DFT results

Crystal	Symmetry	Case	Functional	Remark	Result
Ga5AlCo4Pt2	I4/mmm, no. 139	-	r2SCAN	-	volumetric mass density 11.03 g/cm^3; average nearest-neighbor distance 2.511 Å; unit cell dimension a 3.928 Å; unit cell dimension c 19.55 Å; average nearest-neighbor distance at the 14-coordinate Pt site 2.836 Å
Zn2GeTe4	I-42m, no. 121	[100] axis strained uniaxially by +0.75%	MACE-MPA-0+D3(BJ) (machine-learned potential)	-	E_strained − E_unstrained 0.096 meV/atom; tension-positive uniaxial stress 0.132 GPa
Sn2Mo2LaC	P4/mmm, no. 123	-	vdW-DF3-opt2	-	electronic density of states near the Fermi level (within about 0.2 eV) 0.662 states/eV per atom
rhombohedral BaTiO3	R3m	+2.25% uniaxial strain along [11-20]	BEEF-vdW	-	E_strained − E_unstrained 1.047 meV/atom; tension-positive uniaxial stress 1.712 GPa
Ba4As2HBr	R-3m, no. 166	(0001) biaxial strain, ε = +3%	r2SCAN+D4	-	calculated energy band gap 1.62 eV
Cu3Co3La3Ca2Li	C2, no. 5	-	HSE06	doubtful: this method may have relaxed the cell to another structure than the given one	electronic density of states near the Fermi level (within about 0.4 eV) 0.463 states/eV per atom; formation energy referenced to the Amm2 phases of CaLaCoCu and LiLaCoCu 6.805 meV/atom
AlBN2	Pmn21, no. 31	-	PET-OMAD-S (machine-learned potential)	-	Debye temperature from elastic wave velocities 1181 K
V3P	Pm-3n, no. 223	-	r2SCAN	-	electron-phonon coupling constant λ 0.329; electron mean free path λ (300 K) 4.820 nm
SrLi4As2	R-3m, no. 166	-	r2SCAN+SOC	-	effective mass of electrons 0.41 m0
AuK2Br2Cl2	Cmmm, no. 65	(001) biaxial strain, ε = -0.5%	optB86b-vdW	-	electronic density of states near the Fermi level (within about 0.2 eV) 0.427 states/eV per atom; E_strained − E_unstrained 0.257 meV/atom; mean in-plane stress σ∥ (positive = tensile) -0.195 GPa
Sn3Pb2Si3	P3m1	-	PBEsol	-	mean atomic volume 30.1 Å^3/atom
VWN2	P-62m	-	PBEsol	-	electronic density of states near the Fermi level (within about 0.4 eV) 0.483 states/eV per atom; polycrystalline shear modulus in the Voigt-Reuss-Hill approximation 251.4 GPa; aggregate Young's modulus Y (VRH) 620.5 GPa; max. Γ phonon freq. (computed cell) 701.4 cm-1; Hill-averaged Poisson ratio 0.234; vL (polycrystal) 7.838 km/s